Calculations on triclinic AgCu2PdCl6 (P-1, No. 2) with r2SCAN+U+rVV10 yield a plasma frequency of 1.33 eV, a rms Fermi velocity of 2.29 ×10⁵ m/s, a resistivity times mean free path of 70.4 ×10⁻¹⁶ Ω m², a lowest plasma frequency of 1.18 eV, a highest plasma frequency of 1.44 eV and a resistivity times mean free path along best axis of 59.1 ×10⁻¹⁶ Ω m².
With r²SCAN, we obtain for orthorhombic Sr4Pd3Zn (Pmm2, No. 25) a plasma frequency of 3.20 eV, a rms Fermi velocity of 4.51 ×10⁵ m/s, a resistivity times mean free path of 25.6 ×10⁻¹⁶ Ω m², a lowest plasma frequency of 2.46 eV, a highest plasma frequency of 3.93 eV and a resistivity times mean free path along best axis of 18.4 ×10⁻¹⁶ Ω m².
With r²SCAN, we obtain for cubic La4Pd12Si (Im-3m, No. 229) a plasma frequency of 3.41 eV, a rms Fermi velocity of 5.70 ×10⁵ m/s and a resistivity times mean free path of 26.4 ×10⁻¹⁶ Ω m².
Calculations on tetragonal Y5Mg4Ru4 (I4/m, No. 87) with r²SCAN yield a plasma frequency of 2.78 eV, a rms Fermi velocity of 4.01 ×10⁵ m/s, a resistivity times mean free path of 26.2 ×10⁻¹⁶ Ω m², a lowest plasma frequency of 2.51 eV, a highest plasma frequency of 3.25 eV and a resistivity times mean free path along best axis of 19.8 ×10⁻¹⁶ Ω m².
With r²SCAN, we obtain for rhombohedral YRh4Ga2Al (R-3m, No. 166) a plasma frequency of 4.00 eV, a rms Fermi velocity of 6.11 ×10⁵ m/s, a resistivity times mean free path of 20.9 ×10⁻¹⁶ Ω m², a lowest plasma frequency of 2.63 eV, a highest plasma frequency of 4.53 eV and a resistivity times mean free path along best axis of 16.5 ×10⁻¹⁶ Ω m².
With r²SCAN, we obtain for cubic SrCu4Bi (F-43m, No. 216) a plasma frequency of 3.86 eV, a rms Fermi velocity of 6.42 ×10⁵ m/s and a resistivity times mean free path of 21.6 ×10⁻¹⁶ Ω m².
With r²SCAN, we obtain for tetragonal Cr2FeIr9 (P4/mmm, No. 123) a plasma frequency of 5.20 eV, a rms Fermi velocity of 4.27 ×10⁵ m/s, a resistivity times mean free path of 9.12 ×10⁻¹⁶ Ω m², a lowest plasma frequency of 4.38 eV, a highest plasma frequency of 5.56 eV and a resistivity times mean free path along best axis of 7.96 ×10⁻¹⁶ Ω m².
Calculations on monoclinic CaGa7 (C2/m, No. 12) with r²SCAN yield a plasma frequency of 5.91 eV, a rms Fermi velocity of 9.66 ×10⁵ m/s, a resistivity times mean free path of 14.5 ×10⁻¹⁶ Ω m², a lowest plasma frequency of 5.07 eV, a highest plasma frequency of 7.19 eV and a resistivity times mean free path along best axis of 10.4 ×10⁻¹⁶ Ω m².
Calculations on tetragonal K8SrPo6 (I-42m, No. 121) with r2SCAN+rVV10 yield a plasma frequency of 2.15 eV, a rms Fermi velocity of 4.15 ×10⁵ m/s, a resistivity times mean free path of 120 ×10⁻¹⁶ Ω m², a lowest plasma frequency of 0.31 eV, a highest plasma frequency of 3.71 eV and a resistivity times mean free path along best axis of 50.7 ×10⁻¹⁶ Ω m².
Calculations on orthorhombic La3Rh2Pt2Ge4 (Immm, No. 71) with r²SCAN yield a plasma frequency of 2.77 eV, a rms Fermi velocity of 3.30 ×10⁵ m/s, a resistivity times mean free path of 24.2 ×10⁻¹⁶ Ω m², a lowest plasma frequency of 2.33 eV, a highest plasma frequency of 3.45 eV and a resistivity times mean free path along best axis of 15.4 ×10⁻¹⁶ Ω m².
With r2SCAN+rVV10, we obtain for orthorhombic ordered LaSe0.5S0.5 (Pmmn, No. 59) a plasma frequency of 4.86 eV, a rms Fermi velocity of 6.34 ×10⁵ m/s, a resistivity times mean free path of 14.1 ×10⁻¹⁶ Ω m², a lowest plasma frequency of 4.28 eV, a highest plasma frequency of 5.36 eV and a resistivity times mean free path along best axis of 12.1 ×10⁻¹⁶ Ω m².
With r²SCAN, we obtain for monoclinic Au4InSb (P2/c, No. 13) a plasma frequency of 4.99 eV, a rms Fermi velocity of 7.61 ×10⁵ m/s, a resistivity times mean free path of 16.1 ×10⁻¹⁶ Ω m², a lowest plasma frequency of 4.76 eV, a highest plasma frequency of 5.25 eV and a resistivity times mean free path along best axis of 14.2 ×10⁻¹⁶ Ω m².
With r2SCAN+U, we obtain for Ba7Fe(BO3)6 (R-3) a plasma frequency of 0.45 eV, a rms Fermi velocity of 0.51 ×10⁵ m/s, a resistivity times mean free path of 132 ×10⁻¹⁶ Ω m², a lowest plasma frequency of 0.40 eV, a highest plasma frequency of 0.48 eV and a resistivity times mean free path along best axis of 120 ×10⁻¹⁶ Ω m².
With r²SCAN, we obtain for tetragonal HfTa2Si2 (P4/mbm, No. 127) a plasma frequency of 2.87 eV, a rms Fermi velocity of 4.85 ×10⁵ m/s, a resistivity times mean free path of 30.6 ×10⁻¹⁶ Ω m², a lowest plasma frequency of 2.69 eV, a highest plasma frequency of 3.20 eV and a resistivity times mean free path along best axis of 24.8 ×10⁻¹⁶ Ω m².
Calculations on orthorhombic Pd8Al2Sn (Immm, No. 71) with r²SCAN yield a plasma frequency of 5.11 eV, a rms Fermi velocity of 7.15 ×10⁵ m/s, a resistivity times mean free path of 14.0 ×10⁻¹⁶ Ω m², a lowest plasma frequency of 4.80 eV, a highest plasma frequency of 5.49 eV and a resistivity times mean free path along best axis of 12.0 ×10⁻¹⁶ Ω m².
With r²SCAN, we obtain for La4Rh (I41/amd) a plasma frequency of 2.51 eV, a rms Fermi velocity of 3.06 ×10⁵ m/s, a resistivity times mean free path of 25.9 ×10⁻¹⁶ Ω m², a lowest plasma frequency of 2.41 eV, a highest plasma frequency of 2.69 eV and a resistivity times mean free path along best axis of 22.3 ×10⁻¹⁶ Ω m².